Computed values

NbGaSi (Fdd2), (111) surface by r2SCAN → γ_surf 1.74 J/m²
Ca8Mn15SiBP15 (P1), (11-1) surface by r2SCAN (remark: may be polar) → γ_surf 1.05 J/m²
Ti2GaAl (P4/mmm), (101) surface by r2SCAN → γ_surf 2.00 J/m²
BaHgSe₂(001) surface (Pnma) by r2SCAN+rVV10 → γ_surf 0.54 J/m²
Li₃MoNaO₅(111̄) surface (P1̄) by r2SCAN+U → γ_surf 0.57 J/m²
Sn₄Y(101) surface (I4/m) by r2SCAN → γ_surf 0.55 J/m²
BBaO₅P(101̄0) surface (P3₂21) by r2SCAN → γ_surf 0.54 J/m²
AsHfN(061) surface (Cmcm) by r2SCAN → γ_surf 0.97 J/m²